Simulation summary

compound  method  remark  energy of the substitutional C above the most stable state of C there [eV]  energy of the interstitial C above the most stable state of C there [eV]
C diffusion along the Σ11 [1-10] symmetric tilt boundary with a (113) boundary plane in fcc Rh  RPBE  the same calculation in r2SCAN missed its lab check  1.40  0.00
C diffusion along the Σ3 (111)[1-10] symmetric tilt grain boundary in bcc Nb  RPBE  the same calculation in r2SCAN missed its lab check; a lower structure of the clean boundary exists  0.23  0.00
C diffusion along the symmetrical [1-10] tilt boundary (Σ = 3, (112) boundary plane) in body-centred cubic Mo  r²SCAN  this method missed its lab check  2.25  0.00